First-principles data

With DFT-r2SCAN, we obtain for tetragonal Pd6HgTe2 [I4mm] a width of the hyperbolic range of photon energy of 0.00 eV, a chroma C* of 3, a lightness L* of 82, a redness a* of 2, a yellowness b* of 1 and a least plasma energy over polarisations of 2.18 eV.
With DFT-r2SCAN, we obtain for BaMg3Zn2 [P6/mmm] a width of the hyperbolic range of photon energy of 0.00 eV, a chroma C* of 1, a lightness L* of 85, a redness a* of 1, a yellowness b* of -1 and a least plasma energy over polarisations of 4.51 eV.
With DFT-r2SCAN, we obtain for rhombohedral Lu3N2 [R-3m] a width of the hyperbolic range of photon energy of 0.00 eV, a chroma C* of 12, a lightness L* of 58, a redness a* of 8, a yellowness b* of 9 and a least plasma energy over polarisations of 2.23 eV.
Calculations on hexagonal Nb3SiB5 [P-62m] with DFT-r2SCAN yield a width of the hyperbolic range of photon energy of 0.00 eV, a chroma C* of 6, a lightness L* of 88, a redness a* of -1, a yellowness b* of 6 and a least plasma energy over polarisations of 5.73 eV.
Calculations on orthorhombic Sr2Rh5B4 [Fmmm] with DFT-r2SCAN yield a width of the hyperbolic range of photon energy of 0.00 eV, a chroma C* of 7, a lightness L* of 74, a redness a* of 3, a yellowness b* of 6 and a least plasma energy over polarisations of 3.07 eV.
With DFT-r2SCAN, we obtain for cubic Sc2PdAu [Fm-3m] a width of the hyperbolic range of photon energy of 0.00 eV, a chroma C* of 28, a lightness L* of 67, a redness a* of 19, a yellowness b* of 21 and a least plasma energy over polarisations of 6.21 eV.
With DFT-r2SCAN, we obtain for tetragonal BaAu2Ga2 [I4/mmm] a width of the hyperbolic range of photon energy of 0.00 eV, a chroma C* of 0.00, a lightness L* of 84, a redness a* of 0.00, a yellowness b* of 0.00 and a least plasma energy over polarisations of 3.91 eV.
With DFT-r2SCAN, we obtain for tetragonal LiMgSn4 [I4/mcm] a width of the hyperbolic range of photon energy of 0.00 eV, a chroma C* of 6, a lightness L* of 91, a redness a* of 1, a yellowness b* of 5 and a least plasma energy over polarisations of 5.16 eV.
Calculations on orthorhombic HfAs2 (hafnium diarsenide) [Pnma] with r²SCAN+rVV10 yield a width of the hyperbolic range of photon energy of 0.00 eV, a chroma C* of 1, a lightness L* of 76, a redness a* of -1, a yellowness b* of 0.00 and a least plasma energy over polarisations of 1.17 eV.
Calculations on orthorhombic PtZnSi [Pnma] with DFT-r2SCAN yield a width of the hyperbolic range of photon energy of 0.00 eV, a chroma C* of 33, a lightness L* of 90, a redness a* of -6, a yellowness b* of 32 and a least plasma energy over polarisations of 6.91 eV.
With DFT-r2SCAN, we obtain for cubic YMgPd2 [Fm-3m] a width of the hyperbolic range of photon energy of 0.00 eV, a chroma C* of 21, a lightness L* of 77, a redness a* of -4, a yellowness b* of 21 and a least plasma energy over polarisations of 6.30 eV.
Calculations on B2 TiRu [Pm-3m] with DFT-r2SCAN yield a width of the hyperbolic range of photon energy of 0.00 eV, a chroma C* of 3, a lightness L* of 82, a redness a* of 0.00, a yellowness b* of -3 and a least plasma energy over polarisations of 4.73 eV.